Calculated properties

Within QSGW with the vertex, wurtzite ZnS [P6$_3$mc] is found to have a minimum direct band gap from QSGW with vertex corrections of 3.97 eV and a vertex-corrected QSGW band gap of 3.97 eV. Experiment gives it a band gap of 3.91 eV (2H, 2 K, gap at Gamma).